Computed values

Formula & Space group & Case & Method & Remark & Substitution energy E$_{sub}$ [eV] \\
\hline
SnCu$_{2}$LaSb & Cmme & zinc incorporated on the copper sublattice (ZnCu) (5-fold site), 1 in 12 & r2SCAN+SOC & doubtful: it includes the strain energy of another functional's geometry & 0.49 \\
Rh2PtIn & I4/mmm & Ag substituting for In, 1 in 8 & hybrid DFT (HSE06) & - & 2.08 \\
ordered HfSe$_{1.5}$Te$_{0.5}$ & P3m1 & phosphorus incorporated on the tellurium sublattice (PTe) (site 1 of 2), 1 in 8 & SG4 & doubtful: it includes the strain energy of another functional's geometry & 0.77 \\
alpha-V$_{2}$O$_{5}$ & Pmmn & bromine incorporated on the oxygen sublattice (Br$_\text{O}$) (1-fold site), 1 in 20 & vdW-DF & doubtful: it includes the strain energy of another functional's geometry & 2.05 \\
LuSbI$_{6}$ & C2 & bromine incorporated on the iodine sublattice (BrI) (site 3 of 3), 1 in 24 & OFR2 & doubtful: it includes the strain energy of another functional's geometry & -0.46 \\
Ga$_{4}$Pd$_{3}$IrCa$_{2}$ & C222 & aluminum incorporated on the gallium sublattice (AlGa) (site 1 of 3), 1 in 12 & DFT (PBEsol) & - & -0.16 \\
Nb4CuSi & P4/mcc & Ag substituting for Cu, 1 in 8 & DFT (LDA) & doubtful: it includes the strain energy of another functional's geometry & 1.17 \\
CuLi$_{2}$O$_{2}$ & C2/m & sulfur incorporated on the oxygen sublattice (SO), 1 in 12 & hybrid DFT (HSE06) & doubtful: it includes the strain energy of another functional's geometry & 2.71 \\